Simulation summary

Formula, Symmetry, Functional, Remark, Formation energy referenced to the Pmm2 phases of Pt3PdNi2Si6 and Pt3PdCo2Si6 [meV atom⁻¹]
Pt3PdCoNiSi6, Pm, DFT (r2SCAN), doubtful, -19.87